Calculated properties

The (0 1 -1) facet of triclinic Y4Zr3O12 [P-1, No. 2] (O-terminated, with O, O, O and O beneath) was studied in DFT-r2SCAN, where its ESS − EV (filled surface states) equals 0.34 eV, its onset of empty surface states below the bulk CB edge equals 0.25 eV and its directionally averaged tensile surface stress equals 2.5 N/m.
Within r²SCAN+rVV10, the (0 1 1) facet of orthorhombic BaAl2Se4 [Cccm, No. 66] (terminated by 2 Se, with BaAl2 beneath) is found to have an ESS − EV (filled surface states) of 0.17 eV and a directionally averaged tensile surface stress of 0.6 N/m.
Within DFT-r2SCAN, the (0 1 0) facet of orthorhombic SnGe3O8 [Immm, No. 71] (terminated by 2 O, with SnGe3O4 beneath) is found to have an ESS − EV (filled surface states) of 0.23 eV and a directionally averaged tensile surface stress of 1.1 N/m.
Within DFT-r2SCAN, the (0 1 0) facet of monoclinic TmP5 [P21/m, No. 11] (terminated by half a layer of TmP, with P beneath) (remark: 4f levels left out) is found to have an ESS − EV (filled surface states) of 0.16 eV and a directionally averaged tensile surface stress of 1.2 N/m.
Within DFT-r2SCAN, the (1 1 0) facet of orthorhombic Gd2HfO5 [Cmcm, No. 63] (terminated by 3 O, with Hf beneath) is found to have an ESS − EV (filled surface states) of 0.24 eV and a directionally averaged tensile surface stress of 1.1 N/m.
Within r²SCAN+rVV10, the (0 0 1) facet of orthorhombic SrLaCuSe3 [Cmcm, No. 63] (terminated by half a layer of SrCuSe, with Se beneath) is found to have an ESS − EV (filled surface states) of 0.52 eV and a directionally averaged tensile surface stress of -0.1 N/m.
The (1 0 0) facet of δ-SrSiO3 (O-terminated, with O and Sr beneath) was studied in DFT-r2SCAN, where its ESS − EV (filled surface states) equals 0.96 eV, its onset of empty surface states below the bulk CB edge equals 0.39 eV and its directionally averaged tensile surface stress equals 0.8 N/m.
Within r²SCAN+U, the (11-20) facet of rhombohedral Cs2KVF6 [R-3m, No. 166] (terminated by 2 F, with Cs2KVF2 beneath) is found to have an ESS − EV (filled surface states) of 0.54 eV and a directionally averaged tensile surface stress of 0.1 N/m.